| compound | symmetry | case | functional | result |
|---|---|---|---|---|
| Mg₂SeS(112̄0) | R3m | - | DFT (r2SCAN) | ionization potential 6.4 eV |
| Ti3Mn2Ag | P4/mmm | - | PBEsol+DMFT at 600 K with a fixed double counting, paramagnetic | paramagnet's gap by DMFT 0.0 eV; mass enhancement by DMFT 1.22; electronic heat capacity coefficient γ by DMFT, per formula unit 13.7 mJ/(mol K²); largest instantaneous local moment along one axis by DMFT 1.84 μB; paramagnet's largest lasting local moment along one axis by DMFT 0.19 μB |
| FeGaAl | I4mm | - | DFT (r2SCAN) | shear modulus 98 GPa; Young's modulus 231 GPa |
| Li4FeSbO6 | C2 | (021) surface | r2SCAN+U | surface energy 1.1 J/m² |